Compound	System	Method	Remark	Result
a-Ta2O5 slab with 4.7 surface OH per nm²	reaction Ru(tmm)(CO)3 → Ru(tmm)(CO)2* + CO (Ru(tmm)(CO)3 = tricarbonyl(trimethylenemethane)ruthenium) at a full inhibitor layer of bis(dimethylamino)dimethylsilane (bound by SiMe2(NMe2)2 + H* → SiC4H12N* + C2H7N; 3.1 per nm²), less one molecule per cell,, 1.27 nm² cell	ωB97M-V//r2SCAN+rVV10	not checked against measurements; one patch of a glass that a learned potential made; other bonds change too; the slab has a lower form	ΔETS (vs. separated reactants) 1.04 eV; activation barrier relative to the adsorbed state 1.60 eV; ETS(inhibited) − ETS(uninhibited), each at its best site 0.40 eV; ΔE_rxn (separated reactants → adsorbed products) 0.63 eV; energy of the separated products relative to the separated reactants 0.83 eV
bare W(110) slab	reaction MoO2Cl2 → MoO2Cl* + Cl* at a full inhibitor layer of trimethoxy(propyl)silane (bound by Si(nPr)(OMe)3 → SiC5H13O2* + CH2O* + ½ H2; 2.0 per nm²), less one molecule per cell,, 1.48 nm² cell	r2SCAN+rVV10	not checked against measurements; a higher saddle may lie on the way; from a constrained structure, not a true saddle; the reference layer relaxed to a lower form	ΔETS (vs. separated reactants) -4.99 eV
a-HfO2 slab with 6.7 surface OH per nm²	reaction O-H* + Ru(tmm)(CO)3 → O-Ru(CO)3(tmm·H)* (Ru(tmm)(CO)3 = tricarbonyl(trimethylenemethane)ruthenium) at a full inhibitor layer of butylphosphonic acid (bound by BuPO3H2 + OH* → PC4H10O3* + H2O; 3.3 per nm²), 1.19 nm² cell	r2SCAN+rVV10	not checked against measurements; a higher saddle may lie on the way; from a constrained structure, not a true saddle; one patch of a glass that a learned potential made	ΔETS (vs. separated reactants) 2.04 eV; activation barrier relative to the adsorbed state 2.63 eV; ETS(inhibited) − ETS(uninhibited), each at its best site 1.75 eV
bare Ru(0001) slab	reaction CoCp(CO)2 → Co(C5H5)(CO)* + CO* (CoCp(CO)2 = dicarbonyl(cyclopentadienyl)cobalt) at a full inhibitor layer of butanethiol (bound by BuSH → C4H9S* + ½ H2; 5.7 per nm²), less one molecule per cell,, 1.57 nm² cell	rev-vdW-DF2//r2SCAN+rVV10	not checked against measurements; its electronic state is in doubt; the inhibitors move aside, over an unknown barrier; the top may be a constrained point on the way into the layer	ΔETS (vs. separated reactants) 0.94 eV
a-Al2O3 slab with 7.2 surface OH per nm²	reaction Mo(MeCp)(CO)2(NO) → Mo(MeCp)(CO)(NO)* + CO (Mo(MeCp)(CO)2(NO) = dicarbonyl(methylcyclopentadienyl)(nitrosyl)molybdenum) at a full inhibitor layer of bis(dimethylamino)dimethylsilane (bound by SiMe2(NMe2)2 + H* → SiC4H12N* + C2H7N; 1.8 per nm²), 1.11 nm² cell	optB88-vdW//r2SCAN+rVV10	not checked against measurements; an unconfirmed saddle; one patch of a glass that a learned potential made; the slab has a lower form	ΔETS (vs. separated reactants) 1.22 eV; activation barrier relative to the adsorbed state 2.06 eV; ETS(inhibited) − ETS(uninhibited), each at its best site 1.19 eV
BPSG with an atomic ratio B:P:Si = 3:2:14 (modeled as Si28B6P4O75)	reaction P-O + HF → P-F + H-O of one molecule with one P-O bond, at one 1.57 Å bond picked for a low transition state and for a low product, with the attacked P bonded to 4 O, and the leaving O to 1 P and 1 Si at an angle of 151° to the bond	rev-vdW-DF2 on r2SCAN+rVV10 geometries	barely checked against measurements; the glass is a bond-switching model; other bonds change too; probably about 0.2 eV too low, to judge by coupled cluster on molecules; the highest of 2 saddles; the H passes by way of another atom; a higher saddle may lie on the way	transition-state energy relative to the gas-phase molecule and pristine glass 0.40 eV; Ea (from the molecule's lowest state next to the bond) 0.99 eV
amorphous Si42C10O64 cell representing H-free SiOC with 9 at.% C	reaction Si-C + NH3 → Si-NH2 + H-C of one molecule with one Si-C bond, at one 1.96 Å bond picked for a low product, with the attacked Si bonded to 3 O and 1 C, and the leaving C to 4 Si at angles of 105°, 106° and 127° to the bond	rev-vdW-DF2 on r2SCAN+rVV10 geometries	barely checked against measurements; the glass is a bond-switching model; probably about 0.2 eV too low, to judge by coupled cluster on molecules; the highest of 3 saddles; a higher saddle may lie on the way	transition-state energy relative to the gas-phase molecule and pristine glass 1.96 eV
a-SiO2 slab with 4.1 surface OH per nm²	reaction Mo(cht)(CO)3 → Mo(cht)(CO)2* + CO (Mo(cht)(CO)3 = tricarbonyl(cycloheptatriene)molybdenum) at a full inhibitor layer of trimethoxy(propyl)silane (bound by Si(nPr)(OMe)3 + H* → SiC5H13O2* + CH4O; 2.8 per nm²), 1.45 nm² cell	HSE06-D3(BJ)//r2SCAN+rVV10	not checked against measurements; a structure isn't fully relaxed; from a constrained structure, not a true saddle; one patch of a glass that a learned potential made; the slab has a lower form	ΔETS (vs. separated reactants) 4.35 eV; activation barrier relative to the adsorbed state 4.98 eV; ETS(inhibited) − ETS(uninhibited), each at its best site 3.79 eV
bare Mo(110)	reaction HfCl4 → HfCl4* (between the inhibitors) at a full inhibitor layer of (dimethylamino)trimethylsilane (bound by SiMe3(NMe2) → SiC5H14N* + ½ H2; 2.0 per nm²), 1.54 nm² cell	r2SCAN+rVV10	not checked against measurements; the inhibitors move aside, over an unknown barrier; the top may be a constrained point on the way into the layer	ΔETS (vs. separated reactants) -0.25 eV; activation barrier relative to the adsorbed state 0.21 eV
BSG oxide with a 4:15 B-to-Si atomic ratio (simulation cell Si30B8O72)	reaction B-O + NH3 → B-NH2 + H-O of one molecule with one B-O bond, at one 1.37 Å bond picked for a low transition state, with the attacked B bonded to 3 O, and the leaving O to 1 B and 1 Si at an angle of 124° to the bond	rev-vdW-DF2 on r2SCAN+rVV10 geometries	barely checked against measurements; the glass is a bond-switching model; probably about 0.2 eV too low, to judge by coupled cluster on molecules	transition-state energy relative to the gas-phase molecule and pristine glass 0.33 eV; Ea (from the molecule's lowest state next to the bond) 1.30 eV
bare Cu(111) slab	reaction [C6H6N]* + RuCp2 → C5H5* + [C6H6N]Ru(C5H5) (RuCp2 = bis(cyclopentadienyl)ruthenium) at a full inhibitor layer of aniline (bound by aniline → C6H6N* + ½ H2; 5.4 per nm²), less one molecule per cell,, 1.48 nm² cell	rev-vdW-DF2//r2SCAN+rVV10	not checked against measurements; a higher saddle may lie on the way; a lower path may exist; an inhibitor lifts off the surface, over an unknown barrier; from a constrained structure, not a true saddle	ΔETS (vs. separated reactants) 3.65 eV; activation barrier relative to the adsorbed state 4.19 eV
bare (100) face of TiN	reaction [C4H7O]* + Mo(NtBu)2(NMe2)2 → NMe2* + [C4H7O]Mo(NtBu)2(NMe2)* (Mo(NtBu)2(NMe2)2 = bis(tert-butylimido)bis(dimethylamido)molybdenum) at a full inhibitor layer of butanal (bound by butanal → C4H7O* + ½ H2; 5.6 per nm²), less one molecule per cell,, 1.78 nm² cell	r2SCAN+rVV10	not checked against measurements; an unconfirmed saddle	ΔETS (vs. separated reactants) 1.26 eV; activation barrier relative to the adsorbed state 2.09 eV
amorphous SiOCN with 11% H (modelled as Si40O40N18C10H14)	reaction Si-N + HCl → Si-Cl + H-N of one molecule with one Si-N bond, at one 1.72 Å bond picked for a low transition state, with the attacked Si bonded to 1 O and 3 N, and the leaving N to 1 H and 2 Si at angles of 116° and 116° to the bond	r2SCAN on r2SCAN+rVV10 geometries	barely checked against measurements; the glass is a bond-switching model; probably about 0.2 eV too low, to judge by coupled cluster on molecules; the highest of 2 saddles; the attacked bond doesn't fully break	transition-state energy relative to the gas-phase molecule and pristine glass -0.22 eV; Ea (from the molecule's lowest state next to the bond) 0.07 eV
amorphous hydrogenated silicon carbide (a-SiC:H) containing 42 at.% hydrogen (Si40C44H60 model)	reaction Si-Si + NH3 → Si-NH2 + H-Si of one molecule with one Si-Si bond, lowest found in a search over such bonds	rev-vdW-DF2 on r2SCAN+rVV10 geometries	barely checked against measurements; the glass is a bond-switching model; probably about 0.2 eV too low, to judge by coupled cluster on molecules	transition-state energy relative to the gas-phase molecule and pristine glass 1.38 eV
a-Si3N4 surface bearing 4.3 NH2 groups and 4.3 NH groups per nm²	reaction [C11H19O2]* + Ru(EtCp)2 → EtCp* + [C11H19O2]Ru(EtCp) (Ru(EtCp)2 = bis(ethylcyclopentadienyl)ruthenium) at a full inhibitor layer of 2,2,6,6-tetramethyl-3,5-heptanedione (enol) (bound by Hthd + NH2* → C11H19O2* + NH3; 1.7 per nm²), 1.16 nm² cell	r2SCAN+rVV10	not checked against measurements; from a constrained structure, not a true saddle; its edge-sharing tetrahedra may be unusually reactive; one patch of a glass that a learned potential made; the slab has a lower form	ΔETS (vs. separated reactants) 9.81 eV; activation barrier relative to the adsorbed state 10.60 eV
W native oxide, modeled as a-WO3 with 4.1 OH/nm²	reaction O-H* + Hf(NMe2)4 → O-Hf(NMe2)3* + HNMe2 (Hf(NMe2)4 = tetrakis(dimethylamido)hafnium) at a full inhibitor layer of acetic acid (bound by AcOH + OH* → C2H3O2* + H2O; 3.4 per nm²), 1.46 nm² cell	HSE06-D3(BJ)//r2SCAN+rVV10	not checked against measurements; from a constrained structure, not a true saddle; its electronic state is in doubt; may be too low, as electrons probably enter the slab's coarsely sampled conduction band; one patch of a glass that a learned potential made; the true top may be higher	ΔETS (vs. separated reactants) -0.41 eV; activation barrier relative to the adsorbed state 0.91 eV; ETS(inhibited) − ETS(uninhibited), each at its best site 0.84 eV